Formula & Case & Functional & Remark & Isotropic ⁶⁹Ga hyperfine coupling [MHz] & Principal ⁶⁹Ga hyperfine value (smallest in size) [MHz] & Principal ⁶⁹Ga hyperfine value (middle in size) [MHz] & Principal ⁶⁹Ga hyperfine value (largest in size) [MHz] \\
\hline
amorphous gallium zinc oxide with an atomic Ga:Zn ratio of 2:1 & Ga atom (neighbours O at 1.79, 1.86, 1.93 and 1.96 Å; nearest metal Ga at 3.11 Å; 3.97 Å from the defect) at an O vacancy holding one H (charge 0; as H on metal; the missing O was bonded to 2 Ga and 2 Zn; nearest metals Zn at 1.7 Å, Ga at 2.1 Å, Zn at 2.4 Å, Ga at 2.5 Å and Ga at 3.5 Å) & HSE06 on r2SCAN geometries & not checked against measurements; a learned potential made the glass; this method's Ga and In couplings were 30 to 70% too small in two measured radicals; the isotropic part lacks core polarization; this form is never the stable one in HSE06 & 89.0 & 85.0 & 85.0 & 96.0 \\
amorphous gallium zinc oxide with an atomic Ga:Zn ratio of 5:1 & Ga atom (neighbours O at 1.82, 1.83, 1.87 and 1.88 Å; nearest metal Ga at 2.97 Å; 4.37 Å from the defect) at an O vacancy (charge +1; the missing O was bonded to 3 Ga; nearest metals Ga at 1.8 Å, Ga at 1.9 Å, Ga at 2.9 Å, Zn at 3.7 Å and Ga at 3.7 Å) & HSE06 on r2SCAN geometries & not checked against measurements; a learned potential made the glass; this method's Ga and In couplings were 30 to 70% too small in two measured radicals; the isotropic part lacks core polarization; this form is never the stable one in HSE06 & 50.4 & 47.7 & 48.0 & 55.5 \\
a-InGaZnO (In:Ga:Zn = 1:3:6) & Ga atom (neighbours O at 1.82, 1.83, 1.87 and 1.87 Å; nearest metal Ga at 2.95 Å; 2.91 Å from the defect) at interstitial H (charge 0; as H on metal; nearest metals Zn at 1.8 Å, Zn at 1.8 Å, Ga at 2.9 Å, Ga at 2.9 Å and Zn at 3.2 Å) & LAK on r2SCAN geometries & a learned potential made the glass; the structure isn't a minimum in HSE06; the isotropic part lacks core polarization; this form is never the stable one in HSE06 & -23.7 & -23.2 & -23.4 & -24.5 \\
amorphous Ga2O3 & Ga atom (neighbours O at 1.86, 1.86, 1.97 and 2.01 Å; nearest metal Ga at 2.66 Å; 1.8 Å from the defect) at an O vacancy holding one H (charge 0; as H on metal; the missing O was bonded to 3 Ga; nearest metals Ga at 1.2 Å, Ga at 1.8 Å, Ga at 2.5 Å, Ga at 3.1 Å and Ga at 3.2 Å) & r2SCAN & not checked against measurements; a learned potential made the glass; this method's Ga and In couplings were 30 to 70% too small in two measured radicals; the isotropic part lacks core polarization; this form is never the stable one in HSE06 & 398 & 366 & 373 & 455 \\
amorphous indium gallium oxide with an atomic In:Ga ratio of 1:5 & Ga atom (neighbours O at 1.85, 1.90, 1.91, 1.98 and 2.13 Å; nearest metal Ga at 2.91 Å; 5.05 Å from the defect) at an O vacancy holding one H (charge 0; as H on metal; the missing O was bonded to 1 In and 3 Ga; nearest metals Ga at 1.9 Å, Ga at 2.1 Å, In at 2.3 Å, Ga at 2.3 Å and In at 3.5 Å) & LAK on r2SCAN geometries & not checked against measurements; a learned potential made the glass; it may ionize in a larger cell; the isotropic part lacks core polarization; this form is never the stable one in HSE06 & 125 & 121 & 121 & 134 \\
InGaZnO4 in a low-density amorphous state at 5.24 g/cm³ & Ga atom (neighbours O at 1.81, 1.82, 1.87 and 1.92 Å; nearest metal Zn at 2.88 Å; 4.72 Å from the defect) at an O vacancy (charge +1; the missing O was bonded to 1 In, 1 Ga and 1 Zn; nearest metals In at 2.3 Å, Zn at 2.6 Å, Zn at 2.8 Å, Ga at 2.9 Å and In at 3.1 Å) & LAK on r2SCAN geometries & not checked against measurements; a learned potential made the glass; it may ionize in a larger cell; the isotropic part lacks core polarization; this form is never the stable one in HSE06 & 82.0 & 78.6 & 78.8 & 88.6 \\
amorphous gallium zinc oxide with an atomic Ga:Zn ratio of 1:1 & Ga atom (neighbours O at 1.86, 1.92 and 1.93 Å; nearest metal Zn at 2.87 Å; 1.84 Å from the defect) with the most spin in its sphere at an O vacancy holding one H (charge 0; as H on metal; the missing O was bonded to 2 Ga and 2 Zn; nearest metals Ga at 1.8 Å, Ga at 1.8 Å, Zn at 2.3 Å, Zn at 2.3 Å and Zn at 3.5 Å) & HSE06 on r2SCAN geometries & not checked against measurements; a learned potential made the glass; this method's Ga and In couplings were 30 to 70% too small in two measured radicals; the isotropic part lacks core polarization; this form is never the stable one in HSE06 & 3051 & 2982 & 2985 & 3184 \\
a-InGaZnO (In:Ga:Zn = 1:4:1) & Ga atom (neighbours O at 1.87, 1.89 and 1.90 Å; nearest metal Ga at 3.06 Å; 1.75 Å from the defect) with the most spin in its sphere at an O vacancy (charge +1; the missing O was bonded to 1 In and 2 Ga; nearest metals Ga at 1.8 Å, Ga at 2.0 Å, In at 3.1 Å, Ga at 3.2 Å and Zn at 3.3 Å) & HSE06 on r2SCAN geometries & not checked against measurements; a learned potential made the glass; this method's Ga and In couplings were 30 to 70% too small in two measured radicals; the isotropic part lacks core polarization; this form is never the stable one in HSE06 & 2810 & 2737 & 2739 & 2954 \\
amorphous gallium zinc oxide with an atomic Ga:Zn ratio of 1:2 & Ga atom (neighbours O at 1.81, 1.85, 1.86 and 1.87 Å; nearest metal Zn at 2.75 Å; 4.11 Å from the defect) at an O vacancy (charge +1; the missing O was bonded to 1 Ga and 3 Zn; nearest metals Ga at 1.6 Å, Zn at 2.0 Å, Zn at 2.2 Å, Zn at 2.3 Å and Zn at 3.2 Å) & HSE06 on r2SCAN geometries & not checked against measurements; a learned potential made the glass; this method's Ga and In couplings were 30 to 70% too small in two measured radicals; the isotropic part lacks core polarization; this form is never the stable one in HSE06 & 42.8 & 40.7 & 40.8 & 46.8 \\